PW91 predicts that GaAlIn2P4 (P-4m2, No. 115) (1 + 1 superlattice) has a computed E_g of 1.4 eV. Experiment gives Al0.25Ga0.25In0.5P (alloy, F-43m) a band gap of 2.25 eV (disordered alloy, at direct-indirect crossover composition).
PBEsol gives NbV2CN2 (Amm2, No. 38) a ΔH_f of -0.8 eV per atom.
LDA predicts that a sheet of VTe2 (two layers, parallel, Te over a deeper Te) has a DOS near E_F (about ±0.2 eV) of 0.834 states/eV per atom and a largest on-site spin moment of 0.000 μ_B.
PBEsol+D3(BJ) predicts that a free-standing 2D crystal of SnS2 (two layers, turned 180°, S over Sn) has an IP of 7.0 eV.